Computed values

At the DFT (r2SCAN) level, ordered Pt₃Si₀.₅Ge₀.₅ (Cm) shows a density of electronic states g(E) within roughly 0.4 eV on either side of the Fermi level of 0.324 states/eV per atom and an enthalpy of mixing ΔH_mix from the C2/m end members Pt₃Si and Pt₃Ge of 3.409 meV atom⁻¹.

According to hybrid DFT (HSE06), a S dopant on a Se site (S_{Se}) (site 1 of 3) in a sheet of ordered WSe₁.₅Te₀.₅ (doped with 5.56% sulfur) has a thickness between the outermost atoms of 3.749 Å, a ⟨d_NN⟩ (dopant site, 3-fold coordination) of 2.384 Å and a ΔA_atom/A_atom of -0.356 %.

According to r²SCAN+rVV10, a neutral vacancy on the Cr sublattice (V_{Cr}) in KCr₄O₈ (I4/m) (26-atom supercell, referenced to the pure elements) (remark: doubtful: it includes the strain energy of another functional's geometry) has an E_form of 7.8 eV.

According to WC, ZrNi6Si4 (P-6m2) (remark: doubtful: the average over energy may be far from the value at the Fermi level itself, and can even change the other way) has a density of electronic states g(E) within roughly 0.4 eV on either side of the Fermi level of 0.504 states/eV per atom.

At the Stillinger-Weber (force field) level, Cd₄ZnHgS₄Se₂ (Cm) shows a V/N of 25 Å³ per atom.

According to mBEEF, an Au dopant on a Zn site (Au_{Zn}) in indium gallium zinc oxide (R3m) (substituted fraction x = 1/4) (remark: doubtful: it includes the strain energy of another functional's geometry) has a substitution energy E_sub of 5.1 eV.

According to DFT (PBEsol), a neutral Cs vacancy (8-fold site) in Cs3CdCl5 (I4/mcm) (36-atom cell, from the pure elements) has an E_form of 5.0 eV.

According to DFT-LDA, aluminium monotelluride (Fm-3m) has a density of electronic states g(E) within roughly 0.4 eV on either side of the Fermi level of 0.412 states/eV per atom.

At the DFT (PBEsol) level, the (110) surface of RuCuAl2 (Fm-3m) (6.3 Å film) shows a surface formation energy of 1.6 J/m².

At the DFT (PBEsol) level, Bi6O8S (R-3) shows a lattice constant a of 6.744 Å and a c of 20.00 Å.

According to MVS, Sb substituting for P in LiHAlPO5 (P-1) (1 in 4) has a calculated maximum gap around the Fermi energy of 4.841 eV and a calculated HOMO-LUMO gap of 4.841 eV.

At the DFT (PBEsol) level, a neutral Sb interstitial in Zr10AlSnSb4 (C2) (32-atom cell, from the pure elements) shows an E_form of 3.3 eV.